Simulation summary

compound  space group  system  functional  result
HgZnS2  P63mc  +6.75% shear strain between [1-100] and [0001]  Stillinger-Weber (force field)  E(ε) − E(0) 7.175 meV atom⁻¹; stress in shear 1.545 GPa
monoclinic HfWO5 (hafnium tungsten oxide)  Pm  -1.2% uniaxial strain along [001]  r²SCAN  E(ε) − E(0) 0.561 meV atom⁻¹; tension-positive uniaxial stress -1.157 GPa
orthorhombic intermetallic Ti2Nb3Mo3  Pmm2  +2.4% biaxial strain in the (010) plane, other dimensions held  PET-MAD-S 1.6 (machine-learned potential)  E(ε) − E(0) 18.27 meV atom⁻¹; ⟨σ_∥⟩ (tension positive) 7.027 GPa
tetragonal LaAgPbSb (lanthanum silver lead antimonide)  P4/nmm  +4.5% biaxial strain in the (110) plane  PET-OMAD-S (machine-learned potential)  E(ε) − E(0) 29.54 meV atom⁻¹; ⟨σ_∥⟩ (tension positive) 3.752 GPa
MgSiO3  R3c  -1.6% uniaxial strain along [1-100]  GGA-PBEsol  E(ε) − E(0) 2.763 meV atom⁻¹; tension-positive uniaxial stress -6.567 GPa
wurtzite SiGe  P6_3mc  -1.2% uniaxial strain along [11-20]  Tersoff (force field)  E(ε) − E(0) 1.396 meV atom⁻¹; tension-positive uniaxial stress -1.745 GPa
tetragonal Mg4AlNbO8 (magnesium aluminum niobium oxide)  I-4  +1.12% shear strain between [001] and [100]  GGA-PBE  E(ε) − E(0) 0.272 meV atom⁻¹; stress in shear 0.606 GPa
monoclinic YAl3O6 (yttrium aluminum oxide)  C2/m  +1.5% biaxial strain in the (001) plane, other dimensions held  GGA-PBE  E(ε) − E(0) 5.869 meV atom⁻¹; ⟨σ_∥⟩ (tension positive) 5.596 GPa
hexagonal Zr2AlN (zirconium aluminum nitride)  P6_3/mmc  +1% biaxial strain in the (0001) plane  PET-MAD-S 1.6 (machine-learned potential)  E(ε) − E(0) 2.938 meV atom⁻¹; ⟨σ_∥⟩ (tension positive) 2.788 GPa
orthorhombic Al2InN3 (aluminum indium nitride)  Cmc2_1  +1.5% biaxial strain in the (001) plane  MACE-MPA-0 (machine-learned potential)  E(ε) − E(0) 6.587 meV atom⁻¹; ⟨σ_∥⟩ (tension positive) 5.590 GPa
In2GaAlSbAs3  Pmm2  +2% uniaxial strain along [010], other dimensions held  GGA-PBEsol  E(ε) − E(0) 3.068 meV atom⁻¹; tension-positive uniaxial stress 1.968 GPa
cubic Sr2TiFeO6 (strontium titanium iron oxide)  Fm-3m  +1.5% uniaxial strain along [110]  PET-OMat-S (machine-learned potential)  E(ε) − E(0) 1.667 meV atom⁻¹; tension-positive uniaxial stress 2.958 GPa
trigonal In2 N1 P1  P3m1  +1.6% biaxial strain in the (10-10) plane, other dimensions held  PET-OMat-S (machine-learned potential)  E(ε) − E(0) 5.872 meV atom⁻¹; ⟨σ_∥⟩ (tension positive) 2.740 GPa
orthorhombic Cd4 Se1 Te3  Pmm2  -4.5% biaxial strain in the (100) plane, other dimensions held  Stillinger-Weber (force field)  E(ε) − E(0) 45.48 meV atom⁻¹; ⟨σ_∥⟩ (tension positive) -5.444 GPa
tetragonal NbN (niobium(III) nitride)  I4_1md  +2% biaxial strain in the (100) plane, other dimensions held  PET-OMat-S (machine-learned potential)  E(ε) − E(0) 19.68 meV atom⁻¹; ⟨σ_∥⟩ (tension positive) 13.58 GPa
GeSe (germanium(II) selenide)  -  sheet, +3% biaxial strain in its plane  GGA-PBE  E(ε) − E(0) 10.38 meV atom⁻¹; mean in-plane stress (σ_xx + σ_yy)/2 (negative in compression) 1.168 N/m
In4AsN3  P-43m  +1.5% uniaxial strain along [001], other dimensions held  CHGNet 0.3.0 (machine-learned potential)  E(ε) − E(0) 0.925 meV atom⁻¹; tension-positive uniaxial stress 1.007 GPa
10H-zinc monosulfide  -  +1.5% uniaxial strain along [0001]  PET-MAD-S 1.6 (machine-learned potential)  E(ε) − E(0) 1.505 meV atom⁻¹; tension-positive uniaxial stress 1.706 GPa
orthorhombic MgZn2O3 (magnesium zinc oxide)  Imm2  -1.6% biaxial strain in the (001) plane  rigid-ion Morse (force field)  E(ε) − E(0) 1.481 meV atom⁻¹; ⟨σ_∥⟩ (tension positive) -1.321 GPa
monoclinic InGaN2 (indium gallium nitride)  Cm  -0.5% uniaxial strain along [010]  SevenNet-l3i5 (machine-learned potential)  E(ε) − E(0) 0.193 meV atom⁻¹; tension-positive uniaxial stress -0.894 GPa
trigonal In2GaP3 (indium gallium phosphide)  P3m1  +2% biaxial strain in the (0001) plane  GGA-PBE  E(ε) − E(0) 7.589 meV atom⁻¹; ⟨σ_∥⟩ (tension positive) 2.530 GPa
WMoSe4  -  sheet, +3% biaxial strain in its plane  PET-OMat-S (machine-learned potential)  E(ε) − E(0) 22.28 meV atom⁻¹; mean in-plane stress (σ_xx + σ_yy)/2 (negative in compression) 3.600 N/m
cubic perovskite CsCaF3  Pm-3m  +1% biaxial strain in the (001) plane  GGA-PBE  E(ε) − E(0) 0.835 meV atom⁻¹; ⟨σ_∥⟩ (tension positive) 0.986 GPa
Sn2CSi  P3m1  -1.2% uniaxial strain along [0001]  PET-OMat-S (machine-learned potential)  E(ε) − E(0) 1.468 meV atom⁻¹; tension-positive uniaxial stress -1.820 GPa
hexagonal B1 Ba3 O3 P1  P6_3/mmc  +2% biaxial strain in the (0001) plane, other dimensions held  r²SCAN  E(ε) − E(0) 8.151 meV atom⁻¹; ⟨σ_∥⟩ (tension positive) 2.774 GPa
orthorhombic As1 B4 P2 Sb1  Pmm2  -1% uniaxial strain along [001]  MACE-MPA-0 (machine-learned potential)  E(ε) − E(0) 0.622 meV atom⁻¹; tension-positive uniaxial stress -1.409 GPa
antiperovskite Ca3PbO  Pm-3m  +1% uniaxial strain along [110]  MACE-MPA-0 (machine-learned potential)  E(ε) − E(0) 0.721 meV atom⁻¹; tension-positive uniaxial stress 0.967 GPa
tetragonal Pb4 S3 Se2 Sn1  I4mm  +1% uniaxial strain along [100], other dimensions held  GGA-PBEsol  E(ε) − E(0) 0.726 meV atom⁻¹; tension-positive uniaxial stress 0.936 GPa
rhombohedral intermetallic Cr2VWMn4  R-3m  +0.75% biaxial strain in the (0001) plane  PET-OMAD-S (machine-learned potential)  E(ε) − E(0) 1.157 meV atom⁻¹; ⟨σ_∥⟩ (tension positive) 2.124 GPa
3R-moly disulfide  R3m  -1% biaxial strain in the (0001) plane  PBE+D3(BJ)  E(ε) − E(0) 3.310 meV atom⁻¹; ⟨σ_∥⟩ (tension positive) -2.932 GPa
hexagonal NaMo3Se3 (sodium molybdenum selenide)  P6_3/m  -1.5% biaxial strain in the (11-20) plane  GGA-PBE  E(ε) − E(0) 4.596 meV atom⁻¹; ⟨σ_∥⟩ (tension positive) -2.182 GPa
tetragonal Br1 Cs3 I2  I4/mmm  -2.25% biaxial strain in the (001) plane  GGA-PBEsol  E(ε) − E(0) 5.357 meV atom⁻¹; ⟨σ_∥⟩ (tension positive) -0.753 GPa